Simulation summary

Ru on the Fe site in cubic V2MoFe (space group Fm-3m, #225) (site fraction 1/8) was studied in r2SCAN+rVV10, where its substitution energy equals -0.96 eV.
Neutral Nb on the W site in tetragonal ordered Nb2W0.5Mo2.5 (space group P4/mmm, #123) (cell size N_atoms = 40) was studied in BEEF-vdW, where its density of states within about 0.4 eV of the Fermi energy equals 0.641 states/eV per atom.
Within HISS, the (100) surface of WTiO4 (space group P21212) (4.6 Å film) is found to have a calculated electronic band gap of 2.08 eV.
Within HSE06, the (110) surface of RuPt5 (space group P4/mmm) (5.8 Å film) is found to have a calculated electronic band gap of 0.00 eV.
The (100) surface plane of tetragonal CaPd2GeSi (space group I4mm, #107) (d_slab = 4.2 Å) was studied in PBEsol, where its surface energy equals 1.20 J m⁻².
Rb on the Ba site in orthorhombic BaCa2Au2 (space group Cmc21, #36) (site fraction 1/6) was studied in r2SCAN, where its substitution energy equals 0.85 eV.
Within OFR2, the (101) surface plane of tetragonal Mg4NbRh5 (space group P4/mmm, #123) (d_slab = 12.2 Å) is found to have an E_vac − E_F of 3.76 eV.
triclinic ordered Mg0.5Hg0.5S (space group P1, #1) was studied in r2SCAN, where its lattice constant a equals 4.114 Å, its b-axis lattice constant equals 7.047 Å and its c lattice constant equals 7.103 Å.
Si substituting for C (next to 6 V) in Ta2Nb2V3C7 (space group R-3m) (4.76% Si) was studied in r2SCAN, where its density of states within about 0.4 eV of the Fermi energy equals 0.474 states/eV per atom.
Within r2SCAN, the (001) surface plane of monoclinic Ca2NbN3 (space group C2/c, #15) (d_slab = 7.9 Å) is found to have a surface energy of 1.46 J m⁻².
Sb on the Co site in ε-CoSi (site fraction 1/16) was studied in r2SCAN, where its substitution energy equals 6.89 eV.
Li on the Cu site in T′-La2CuO4 (site fraction 1/5) was studied in vdW-DF (remark: doubtful: the average over energy may be far from the value at the Fermi level itself, and can even change the other way), where its density of states within about 0.4 eV of the Fermi energy equals 0.394 states/eV per atom.
Within r2SCAN, triclinic Fe8Pt6CoPd (space group P-1, #2) is found to have a total magnetic moment per atom of 1.87 μB per atom.
Within TM, a (001) film of RhSb (about 10 Å thick, with Bi for the outermost Sb) is found to have a calculated electronic band gap of 0.00 eV.
Neutral Ti on the Pt site (next to 6 Ni, 2 Pt and 4 Ti) in orthorhombic Ti2Pt3Ni3 (space group Pmmm, #47) (cell size N_atoms = 32) was studied in AM05, where its density of states within about 0.4 eV of the Fermi energy equals 0.595 states/eV per atom, its spin polarisation near the Fermi level equals 1.85 %, its net spin magnetic moment per cell equals 1.281 μ_B and its max. atomic spin moment m_s equals 0.448 μ_B.
Within PBEsol, trigonal Ca2H3Cl (space group P-3m1, #164) is found to have an elastic stiffness coefficient c44 of 32.81 GPa, a Poisson's ratio ν_H in the Hill approximation of 0.230, a v_L (polycrystal) of 6.125 km s⁻¹, a polycrystalline transverse sound velocity of 3.627 km s⁻¹ and a θ_D^el of 502.3 K.